Computed values

shorted capacitor of wurtzite Al0.67Sc0.33N (0001) on Pt(111) and under W-ended WN(0001), 8 cation planes thick, ordered alloy with zigzag chains of the rarer cation, fcc Pt and NiAs-type WN strained to fit the film, abrupt single-domain model, polarized away from the top interface, at the interface that the polarization points away from
functional: r²SCAN+rVV10
remark: not checked against measurements
areal density of contacts from the film's N to the electrode's W: 25.3 per nm²
shortest length of contacts from the film's N to the electrode's W: 2.24 Å
mean length of contacts from the film's N to the electrode's W: 2.31 Å
areal density of contacts from the film's Al to the electrode's W: 14.5 per nm²
shortest length of contacts from the film's Al to the electrode's W: 2.63 Å
mean length of contacts from the film's Al to the electrode's W: 2.85 Å